Computed values

Calculations on the (112̄0) face of NbSiC₂ [P3m1] (4.8 Å thick film) with r2SCAN (remark: doubtful: it includes the strain energy of another functional's geometry) yield a surface energy γ of 2.0 J/m^2. With PBEsol, we obtain for the (110) face of altaite (lead telluride) (11.4 Å thick film) a surface energy γ of 0.4 J/m^2. With PBEsol, we obtain for the (010) face of Sb₄Se₃Te₃ [C2/m] (8.3 Å thick film) a surface energy γ of 0.3 J/m^2. Experiment gives In (I4/mmm) a mean surface energy of 0.674 J/m² (high temperature, near melting point). With PBE, we obtain for the (110) face of In (indium) [Im3̄m] (21.5 Å thick film) a surface energy γ of 0.3 J/m^2. Calculations on the (100) face of CuAlO₂ (copper aluminum oxide) [Pna2₁] (5.2 Å thick film) with PBEsol+U (remark: doubtful: it includes the strain energy of another functional's geometry) yield a surface energy γ of 1.0 J/m^2. In experiments on SiO2 (quartz, P3121), the mean surface energy is 0.78 J/m² (powder). With PBE+D3(BJ), we obtain for the (0001) face of quartz (silica) [P3₂21] (9.2 Å thick film) (remark: doubtful: it includes the strain energy of another functional's geometry) a surface energy γ of 2.2 J/m^2. With MS2, we obtain for the (101̄0) face of wurtzite aluminum phosphide [P6₃mc] (10.0 Å thick film) (remark: doubtful: it includes the strain energy of another functional's geometry) a surface energy γ of 0.9 J/m^2. Calculations on the (110) surface of MnFePtGa [F-43m] (6.3 Å film) with PBE yield a surface energy γ of 1.6 J/m^2. Calculations on the (001) face of wolframite indium tantalate (10.3 Å thick film) with r2SCAN+rVV10 yield a surface energy γ of 1.7 J/m^2. With SevenNet-l3i5 (machine-learned potential), we obtain for the (101̄0) face of Co₃Cu₃Al₂ [R3̄m] (5.8 Å thick film) a surface energy γ of 1.9 J/m^2. Calculations on the (101̄1) face of Ca₂P [R3̄m] (14.2 Å thick film) with LDA (remark: doubtful: it includes the strain energy of another functional's geometry) yield a surface energy γ of 0.6 J/m^2. Calculations on the (110) face of ZrTiO₄ (zirconium titanate) [C2/m] (7.4 Å thick film) with LDA (remark: doubtful: it includes the strain energy of another functional's geometry) yield a surface energy γ of 0.9 J/m^2.